At the HSE level, the Vac_N-Hf_Al associate in wurtzite AlN [#186] (charge 0, spin 1, about Cs symmetry, nucleus: Al with 3 N at 1.89 to 1.92 Å, 2.84 Å from the atom with the most spin) shows a ²⁷Al quadrupolar coupling constant of 6.58 MHz, a η_EFG of 0.01, an atomic spin population (Voronoi partitioning) of 0.220 electrons, a site-projected net spin of s character (PAW sphere) of 0.018 electrons, a p-projected spin magnetization within the atom's PAW sphere of 0.040 electrons and a d contribution to the site's PAW-sphere spin magnetisation of 0.012 electrons.
According to PBEsol on HSE06 geometries, F on O's site next to F on O's site in alpha-Al2O3 [R-3c] (charge -1, spin 1/2, about C1 symmetry, nucleus: Al with 5 O at 1.89 to 2.07 Å, 2.61 Å from the atom with the most spin) (remark: this charge is never the stable one) has a ²⁷Al quadrupolar coupling constant of -7.41 MHz and an atomic spin population (Voronoi partitioning) of 0.173 electrons.